Simulation summary

At the DFT (r2SCAN) level, ordered Pd3Sn0.75Ge0.25 in P4/mmm, #123 shows an absorption of a small sphere in water (400 to 700 nm) of 12 μm²/μm³ and an absorption of a small sphere in water (700 to 1350 nm) of 2.4 μm²/μm³.

According to DFT (r2SCAN), ScRuH in Pmma, #51 has a mean Bader charge (Sc) of 1.60 e, a mean Bader charge (Ru) of -1.14 e and a mean Bader charge (H) of -0.46 e.